DFT results

[DFT-HSE06] Fr₂Rb₄I₅Br (space group No. 12) (remark: doubtful: it includes the strain energy of another functional's geometry): energy of mixing from FrRb2Br3 and FrRb2I3 in the P-3m1 structure = 4.439 meV/atom